crystal  symmetry  system  functional  remark  result
CoSi  P213  I trapped at a vacancy of Si, I next to 7 Co and 6 Si, including the vacancy's formation, I taken from HI with release of H2, removed Si referred to the pure element  r²SCAN  not checked against measurements  solution energy E<sub>sol</sub> excluding zero-point energy 6.48 eV; zero-point-corrected energy of solution ΔE<sub>sol</sub> 6.51 eV
amorphous InGaZnO_x (In/Ga/Zn molar ratio 3/2/1)  -  O atom (bonded to 1 In and 2 Ga; 2.74 Å from the defect) at an O vacancy holding two H (charge 0; as two H on metals; the missing O was bonded to 1 In, 1 Ga and 1 Zn; nearest metals Ga at 1.8 Å, Zn at 1.9 Å, In at 2.2 Å, Ga at 3.2 Å and Ga at 3.5 Å)  HSE06 on r2SCAN geometries  such values missed their lab check; a learned potential made the glass  ¹⁷O NMR quadrupolar coupling parameter C_Q 5.48 MHz
[Ru(C<sub>2</sub>H<sub>8</sub>N<sub>2</sub>)(H<sub>2</sub>O)<sub>4</sub>]2+ = [Ru(C<sub>2</sub>H<sub>8</sub>N<sub>2</sub>)(OH)(H<sub>2</sub>O)<sub>3</sub>]+ + H+ (aqueous)  -  ligand, in any protonation state: ethylenediamine  PBE0-D3(BJ)/SMD//B3LYP-D4 with 12 explicit outer waters  the same calculation in ωB97M-V/SMD missed its lab check; the method's mean absolute error on like measurements is 2.2 log units  acidity constant pK_a at 25 °C 6.7
pristine (001) facet of m-HfO<sub>2</sub>  -  C atom (bonded to 3 H and N; C-N 1.46 Å; one of 2 alike) of intact adsorbed SiMe2(NMe2)2, coverage 0.95 per nm²  PBEsol ΔSCF on r2SCAN+rVV10 geometries  not checked against measurements; the surface is metastable, as it has a lower form; a bond of the surface opens  C 1s XPS chemical shift vs. C bonded to 3 H and one N in gas-phase BDMADMS 0.19 eV
*CH<sub>2</sub>CHCHCH<sub>2</sub> → *CH<sub>2</sub>CHCHCH + *H over Rh(100)  -  -  RPBE//rev-vdW-DF2  -  intrinsic activation energy of the surface step, from the adsorbed reactant 0.65 eV; apparent activation barrier, referenced to the gas-phase reactant -0.73 eV
MgO  Fm-3m  N on O's site next to N on O's site, charge -1, spin 1/2, about D2h symmetry, nucleus: Mg with 1 N at 2.09 Å and 5 O at 2.12 to 2.14 Å, 2.09 Å from the atom with the most spin, mean of 4 alike  DD-PBE0 on HSE06 geometries  -  ²⁵Mg NQCC -7.37 MHz; net spin within the atom's Voronoi cell -0.002 electrons
Si<sub>3</sub>Ge in the P-4m2 structure with 6.25% substitution of Ge by V (7.5×10²⁰ cm⁻³)  -  ordered alloy, periodic array of neutral dopants, at the undoped r2SCAN lattice, no spin-orbit coupling  HSE06 on r2SCAN geometries  not checked against measurements  energy shift of the top of the valence band on doping, with the cores of the host atoms lined up -0.173 eV; fraction of spectral weight preserved at the valence band edge 79 %; vanadium character of the valence band edge 9.8 %; valence band edge spin splitting (minority minus majority) 0.139 eV
Ti(OiPr)4 adsorbed on bare rutile TiO2(110)  -  coverage 0.65 per nm², intact  r2SCAN+rVV10  at best metastable, as a reacted form is lower in r2SCAN+rVV10  adsorption-induced deformation energy of the surface 0.71 eV; distortion energy of the adsorbate, E<sub>dist</sub>,ads 0.68 eV; interaction energy between the deformed adsorbate and the deformed surface -4.05 eV; nonlocal dispersion component of E<sub>ads</sub> -1.13 eV
amorphous In-Ga oxide (In:Ga = 3:1)  -  O atom (bonded to 3 In and 1 Ga; 3.18 Å from the defect) at an O vacancy (charge +2; the missing O was bonded to 3 In; nearest metals In at 2.4 Å, In at 2.6 Å, In at 2.8 Å, In at 2.8 Å and Ga at 2.9 Å)  LAK on r2SCAN geometries  such values missed their lab check; a learned potential made the glass  ¹⁷O NMR quadrupolar coupling parameter C_Q 3.62 MHz
S-substituted Si (Fd-3m, dopant site fraction 3.12%, dopant density 1.5×10²¹ cm⁻³)  -  periodic array of neutral dopants, at the undoped r2SCAN lattice, no spin-orbit coupling  HSE06 on r2SCAN geometries  not checked against measurements  calculated host bandgap before doping 1.142 eV
α-aluminum(III) oxide  -  C<sub>O</sub>–Zn<sub>Al</sub> pair, in its lowest form at each charge  DD-r2SCAN  the supercell may bias an open shell's anisotropy; not checked against measurements  change in formation energy per unit tensile biaxial strain in the (001) plane for charge state -1 with the Fermi level at the valence band maximum -353 meV/%; minimum ∂E<sub>form</sub>/∂ε over orientations, uniaxial tension along [100] with lateral relaxation, charge state -1, Fermi level at E<sub>v</sub> -166 meV/%; max ∂E<sub>form</sub>/∂ε for [100] uniaxial stress, tension positive, maximum taken over orientations, charge state q = -1, ε<sub>F</sub> = VBM -93 meV/%
amorphous InGaZnO_x (In/Ga/Zn molar ratio 4/1/1)  -  In atom (bonded to 5 O; 3.37 Å from the defect) at an O vacancy with one H 4.1 Å away (charge -1; as H on metal; the missing O was bonded to 3 In and 1 Ga; the metals nearest to the vacant site are In at 1.6 Å, In at 1.7 Å, In at 2.5 Å, In at 3.3 Å and In at 3.4 Å)  r²SCAN  not checked against measurements; a learned potential made the glass; it may ionize in a larger cell; metals trap two of the electrons, and in HSE06 such forms are almost never as stable as charge +1; without the cell's charged background, about 0.2 eV higher per unit of positive charge; with the core hole its sign may differ  In 1s BE shift (initial state only) vs. mean In BE of the defect-free film -0.03 eV; initial-state In 1s core-level binding energy shift relative to the same atom in the defect-free structure -0.10 eV